scalar-relativistic MP2 predicts that the isolated neutral Fe–Sr diatomic system (unrestricted formalism, lowest electronic state obtained) (remark: unlike r2SCAN's) has a net number of unpaired spins (0.45 Å apart) of 2, a net number of unpaired spins (0.5 Å apart) of 0.00 and a net number of unpaired spins (2.2 Å apart) of 0.00.